[DFT (r2SCAN)] MnSi (10-1) surface (P2_1/c, No. 14): surface energy = 1.5 J/m2
[DFT (r2SCAN)] Nb6Mn6Zn2GeSi3 (P-6), (11-21) surface: surface energy = 2.3 J/m2
[r²SCAN+U] orthoferrite FeTmO3 (120) surface: surface energy = 1.6 J/m2
[r²SCAN+U] Cu3Lu5O12 (10-1) surface (Pc, No. 7) (remark: may be polar): surface energy = 1.1 J/m2
[DFT (r2SCAN)] Hf5MnSb3 (P63/mcm), (10-10) surface: surface energy = 1.1 J/m2
[DFT (r2SCAN)] AlIrCa4Si2 (211) surface (I4/mcm, No. 140): surface energy = 0.7 J/m2
[DFT (r2SCAN)] ZnIr3U2 (11-22) surface (P6_3/mmc, No. 194): surface energy = 1.8 J/m2
[DFT (r2SCAN)] LiCdCo2Mn4S8 (P-42m), (001) surface: surface energy = 0.9 J/m2
[DFT (r2SCAN)] NbLiN2 (10-14) surface (R-3m, No. 166): surface energy = 0.9 J/m2
[DFT (r2SCAN)] Ni4ScP2 (311) surface (P4_2/mnm, No. 136), no spin: surface energy = 1.9 J/m2
[DFT (r2SCAN)] CuPtHf (110) surface (Pnma, No. 62): surface energy = 2.2 J/m2
[DFT (r2SCAN)] AlIrMn (100) surface (P4/mmm, No. 123): surface energy = 2.0 J/m2